Computed values

FePtNi in C2, monoclinic by PBEsol -> bulk modulus 231 GPa
AgCuCdSiTe4 in I-4, tetragonal by PBEsol -> bulk modulus 52 GPa
Na2SeS in P6_3mc, hexagonal by PBEsol -> bulk modulus 26 GPa
Ga5As4Sb in I-4 by PBEsol -> bulk modulus 65 GPa
CuAuAl2Se4 in I-4 by WC -> bulk modulus 70 GPa
Ni3AgAl4 in R3m by EAM (force field) -> bulk modulus 82 GPa
Co4Zn in I4/m by PBEsol -> bulk modulus 210 GPa
CuAg3O4 in Fmmm, orthorhombic by PBEsol -> bulk modulus 128 GPa
Al2Ga3N3As2 in C2 by PET-OMat-S+D3(BJ) (machine-learned potential) -> bulk modulus 120 GPa
CoPtPdNi in I-4m2 by PBEsol -> bulk modulus 233 GPa
Au2Rh2Ge2Se7S in Cm, monoclinic by MACE-MPA-0 (machine-learned potential) -> bulk modulus 75 GPa
aluminium monoselenide in Cm, monoclinic by rev-vdW-DF2 -> bulk modulus 30 GPa
MgHg2S3 in Cm, monoclinic by r2SCAN -> bulk modulus 59 GPa
FeIr4Rh3 in C2/m, monoclinic by PBEsol -> bulk modulus 318 GPa
BaSr2Cu3As3 in R32, rhombohedral by PET-MAD-S 1.6 (machine-learned potential) -> bulk modulus 57 GPa
Li2Mg2BiAs in P-4m2, tetragonal by LDA -> bulk modulus 43 GPa
Li2YLuS4 in I-4m2 by PET-OMAD-S (machine-learned potential) -> bulk modulus 57 GPa
NbB3 in C2/c by PBEsol -> bulk modulus 289 GPa
Cu2ZrSe3 in P21/m by PET-OMat-S+D3(BJ) (machine-learned potential) -> bulk modulus 42 GPa
CrPt5 in P4/mmm, tetragonal by PBEsol -> bulk modulus 286 GPa
Sc2RuSn in P4/mmm by MACE-MPA-0 (machine-learned potential) -> bulk modulus 77 GPa
MgMnPd6 in I4mm, tetragonal by PBEsol -> bulk modulus 165 GPa
SrLaCuSe3 in P2_1/m, monoclinic by PET-OMAD-S (machine-learned potential) -> bulk modulus 44 GPa
Zr4Ag4Si5Ge3 in I-42m by PET-OMAD-S (machine-learned potential) -> bulk modulus 120 GPa
Sn2Si5C in Cm by PBEsol -> bulk modulus 89 GPa
C14 Mg2Lu in P6_3/mmc, hexagonal by PET-OMAD-S (machine-learned potential) -> bulk modulus 47 GPa
BiSb2As5Te6 in Pm, monoclinic by MACE-MPA-0 (machine-learned potential) -> bulk modulus 34 GPa
SrCaCuSb in I-4m2, tetragonal by SevenNet-l3i5+D3(BJ) (machine-learned potential) -> bulk modulus 45 GPa
Ga2SiS in I-42d, tetragonal by MACE-MPA-0 (machine-learned potential) -> bulk modulus 63 GPa
Ta2MoWS8 in Pmm2, orthorhombic by r2SCAN+D3(BJ) -> bulk modulus 58 GPa
V2PdAgS4 in P-3m1, trigonal by PET-OMat-S (machine-learned potential) -> bulk modulus 94 GPa
CsHO in Cmc2_1, orthorhombic by HSE06 -> bulk modulus 13 GPa